First-principles data

crystal, space group, case, functional, remark, result
BN, F-43m, "interstitial Pt, in the lowest form on its migration path", DFT (PBEsol), not checked against measurements, V_rel (q = 0) 23.7 Å^3
gaseous La(iPr-fmd)3, -, "name: tris(N,N'-diisopropylformamidinato)lanthanum", ωB97X-D3(BJ), -, "Hirshfeld charge on La 0.72 e; Hirshfeld charge on each N,N'-diisopropylformamidinato ligand -0.24 e"
amorphous Ga-Zn mixed oxide with a molar Ga-to-Zn ratio of 1:2, -, "Zn atom (bonded to 4 O; 3.95 Å from the defect) at an O vacancy (charge 0; the missing O was bonded to 3 Ga; nearest metals Ga at 1.4 Å, Ga at 1.7 Å, Ga at 2.4 Å, Zn at 3.4 Å and Zn at 3.7 Å)", LAK on r2SCAN geometries, such values missed their lab check; a learned potential made the glass; includes a lasting rearrangement of the glass, nuclear quadrupole coupling constant C_Q of ⁶⁷Zn 31.8 MHz
α-cristobalite SiO2(101) surface with 4.9 single silanol groups per nm², -, "gain peak (mostly the wag of CH2 bonded to C and N) in the infrared difference spectrum (after less before, reacting groups only, field normal to the surface, 20 cm-1 line width) of the step O-H* + Hf(NEt2)4 → O-Hf(NEt2)3* + HNEt2, cell area 1.6 nm²", r2SCAN+rVV10, such values missed their lab check in r2SCAN+rVV10; the product may have lower forms, ν̃_harm 1386 1/cm